Computed values

When the reaction Ni(cyclo[C(CHCH3)CHCHCHCH])* → Ni* + cyclo[C(CHCH3)CHCHCHCH]* on NiSi2(111) is calculated with non-spin-polarized r2SCAN+rVV10//rev-vdW-DF2 in VASP (remark: the same calculation in rev-vdW-DF2 missed its lab check; these minima needn't be the lowest), the forward activation energy from the local minimum immediately preceding the transition state is 0.067 eV and the transition-state energy relative to the local minimum just after it on the reaction path is 0.142 eV.

When the reaction RhCl(CO)* → RhCl* + CO* on RhAl(110) is calculated with non-spin-polarized r2SCAN+rVV10//rev-vdW-DF2 in VASP (remark: the same calculation in rev-vdW-DF2 missed its lab check; these minima needn't be the lowest), the forward activation energy from the local minimum immediately preceding the transition state is 0.843 eV and the transition-state energy relative to the local minimum just after it on the reaction path is 0.209 eV.

When the reaction MoO(NH)Cl2* → MoOCl2* + NH* on β-Mo2N(001) is calculated with non-spin-polarized r2SCAN+rVV10//rev-vdW-DF2 (remark: the same calculation in rev-vdW-DF2 missed its lab check; these minima needn't be the lowest), the forward activation energy from the local minimum immediately preceding the transition state is 1.477 eV and the transition-state energy relative to the local minimum just after it on the reaction path is 0.945 eV.

We ran non-spin-polarized r2SCAN+rVV10//rev-vdW-DF2 on NH2NH* → NH2N* + H* on Mo(321) (remark: the same calculation in rev-vdW-DF2 missed its lab check; these minima needn't be the lowest) and found that its forward activation energy from the local minimum immediately preceding the transition state is 0.799 eV and its transition-state energy relative to the local minimum just after it on the reaction path is 0.996 eV.